AgBa₂Bi (space group #225) | r2SCAN meta-GGA | theoretical density: 6.58 g/cm3 | signed distance to the hull of all other phases (positive above): 52 meV per atom | crystal binding energy relative to isolated atoms: 3.10 eV/atom
Cu2O (space group Cmce) | r2SCAN+U | theoretical density: 6.27 g/cm3 | signed distance to the hull of all other phases (positive above): 54 meV per atom; vs experiment: Cu2O (cubic, Pn-3m): density = 6 g/cm³ (298 K)
GePd (space group #63) | r2SCAN meta-GGA | theoretical density: 9.23 g/cm3 | signed distance to the hull of all other phases (positive above): 187 meV per atom | crystal binding energy relative to isolated atoms: 4.22 eV/atom | electronic DOS g(EF): 0.33 per eV per atom
Ca2(CO3)F2 (space group Pbcn) | r2SCAN meta-GGA | theoretical density: 3.17 g/cm3 | signed distance to the hull of all other phases (positive above): 10 meV per atom | crystal binding energy relative to isolated atoms: 5.86 eV/atom; vs experiment: density = 3.1 g/cm³ (brenkite, specific gravity)
F₆Nb₃O₆Si (space group #229) | r2SCAN meta-GGA | theoretical density: 3.77 g/cm3 | signed distance to the hull of all other phases (positive above): 196 meV per atom | crystal binding energy relative to isolated atoms: 5.86 eV/atom | electronic DOS g(EF): 0.24 per eV per atom
orthorhombic CaO₃Zr | r2SCAN meta-GGA | theoretical density: 4.62 g/cm3 | signed distance to the hull of all other phases (positive above): -20 meV per atom | crystal binding energy relative to isolated atoms: 6.85 eV/atom; vs experiment: density = 4.621 g/cm³ (perovskite type, X-ray cell volume)
NaO₁₄Si₄TaW (space group #7) | r2SCAN meta-GGA | theoretical density: 4.08 g/cm3 | signed distance to the hull of all other phases (positive above): 36 meV per atom | crystal binding energy relative to isolated atoms: 6.42 eV/atom
Ga6GeAs4Se5 (space group Imm2) | r2SCAN meta-GGA | theoretical density: 5.14 g/cm3 | signed distance to the hull of all other phases (positive above): 22 meV per atom | crystal binding energy relative to isolated atoms: 3.32 eV/atom
Ga₂In₇Ni₉ (space group #191) | r2SCAN meta-GGA | theoretical density: 8.35 g/cm3 | signed distance to the hull of all other phases (positive above): 0 meV per atom | crystal binding energy relative to isolated atoms: 3.84 eV/atom | electronic DOS g(EF): 0.41 per eV per atom
Ba₆F₃₄Mg₁₁ (space group #2) | r2SCAN meta-GGA | theoretical density: 4.30 g/cm3 | signed distance to the hull of all other phases (positive above): 2 meV per atom | crystal binding energy relative to isolated atoms: 5.16 eV/atom
WN2 (space group P63/mmc) | r2SCAN meta-GGA | theoretical density: 12.33 g/cm3 | crystal binding energy relative to isolated atoms: 6.21 eV/atom; vs experiment: WN2 (phase not stated): density = 7.7 g/cm³ (298 K)
GeSi3C4 (space group Pmn21) | r2SCAN meta-GGA | theoretical density: 3.97 g/cm3 | signed distance to the hull of all other phases (positive above): 97 meV per atom | crystal binding energy relative to isolated atoms: 6.17 eV/atom
Be₂GeO₁₄Si₃Sr₄ (space group #8) | r2SCAN meta-GGA | theoretical density: 4.08 g/cm3 | signed distance to the hull of all other phases (positive above): 3 meV per atom | crystal binding energy relative to isolated atoms: 6.08 eV/atom
AlIr₃Zn₂ (space group #164) | DFT (PBEsol) | theoretical density: 15.23 g/cm3 | signed distance to the hull of all other phases (positive above): 26 meV per atom | electronic DOS g(EF): 0.33 per eV per atom
Ga₂KTe₃Tl (space group #12) | r2SCAN+rVV10 | theoretical density: 5.37 g/cm3 | signed distance to the hull of all other phases (positive above): 8 meV per atom | crystal binding energy relative to isolated atoms: 3.02 eV/atom
Ti2Nb2Zn (space group I4/mmm) | r2SCAN meta-GGA | theoretical density: 6.87 g/cm3 | signed distance to the hull of all other phases (positive above): 8 meV per atom | crystal binding energy relative to isolated atoms: 4.82 eV/atom | electronic DOS g(EF): 1.08 per eV per atom